We ran PBE0-D3(BJ) on the gas-phase reaction Ge(NMe2)2 → Ge(NMe2) + NMe2 and found that its Ge-N distance to the leaving ligand in the reactant is 1.842 Å, its total Wiberg-Mayer bond order to the leaving ligand is 1.06, its relaxed force constant of the bond that breaks is 324 N/m, its Bader charge on the leaving ligand in the reactant is -0.53 e and its electronic dissociation energy to unrelaxed fragments is 291 kJ/mol.

We ran PBE0-D3(BJ) on the gas-phase reaction Ge(NMe2)(OiPr)3 → Ge(OiPr)3 + NMe2 and found that its Ge-N distance to the leaving ligand in the reactant is 1.800 Å, its total Wiberg-Mayer bond order to the leaving ligand is 0.86, its relaxed force constant of the bond that breaks is 354 N/m, its Bader charge on the leaving ligand in the reactant is -0.51 e and its electronic dissociation energy to unrelaxed fragments is 326 kJ/mol.

When the gas-phase reaction GeH3(NMe2) → GeH3 + NMe2 is calculated with PBE0-D3(BJ), the Ge-N distance to the leaving ligand in the reactant is 1.836 Å, the total Wiberg-Mayer bond order to the leaving ligand is 0.88, the relaxed force constant of the bond that breaks is 323 N/m, the Bader charge on the leaving ligand in the reactant is -0.53 e and the electronic dissociation energy to unrelaxed fragments is 300 kJ/mol.

When the gas-phase reaction Ge(NMe2)2(OiPr)2 → Ge(NMe2)(OiPr)2 + NMe2 is calculated with PBE0-D3(BJ), the Ge-N distance to the leaving ligand in the reactant is 1.801 Å, the total Wiberg-Mayer bond order to the leaving ligand is 0.87, the relaxed force constant of the bond that breaks is 368 N/m, the Bader charge on the leaving ligand in the reactant is -0.52 e and the electronic dissociation energy to unrelaxed fragments is 334 kJ/mol.

When the gas-phase reaction GeMe3(NHiPr) → GeMe3 + NHiPr is calculated with PBE0-D3(BJ), the Ge-N distance to the leaving ligand in the reactant is 1.841 Å, the total Wiberg-Mayer bond order to the leaving ligand is 0.87, the relaxed force constant of the bond that breaks is 313 N/m, the Bader charge on the leaving ligand in the reactant is -0.56 e and the electronic dissociation energy to unrelaxed fragments is 348 kJ/mol.

We ran PBE0-D3(BJ) on the gas-phase reaction GeF4(NH3) → GeF4 + NH3 and found that its Ge-N distance to the leaving ligand in the reactant is 2.115 Å, its total Wiberg-Mayer bond order to the leaving ligand is 0.40, its relaxed force constant of the bond that breaks is 88 N/m, its Bader charge on the leaving ligand in the reactant is 0.17 e and its electronic dissociation energy to unrelaxed fragments is 148 kJ/mol.

We ran PBE0-D3(BJ) on the gas-phase reaction GeCl4(NH3) → GeCl4 + NH3 and found that its Ge-N distance to the leaving ligand in the reactant is 2.220 Å, its total Wiberg-Mayer bond order to the leaving ligand is 0.35, its relaxed force constant of the bond that breaks is 42 N/m, its Bader charge on the leaving ligand in the reactant is 0.14 e and its electronic dissociation energy to unrelaxed fragments is 91 kJ/mol.